Task: estimate the r2SCAN result for MgHfCoRh (F-43m).
Answer: elastic shear modulus 64.8 GPa, Young's modulus (Y) 168 GPa, Poisson's ratio 0.30, calculated density 9.89 g/cc, bulk modulus −V(∂P/∂V) 138 GPa and elastic anisotropy (universal index) 0.16

Q: What does r2SCAN+U give for CrGeWO6 (P42nm)?
A: The elastic shear modulus is 133 GPa, the Young's modulus (Y) is 340 GPa, the Poisson's ratio is 0.28, the calculated density is 7.33 g/cc, the bulk modulus −V(∂P/∂V) is 253 GPa and the elastic anisotropy (universal index) is 1.0.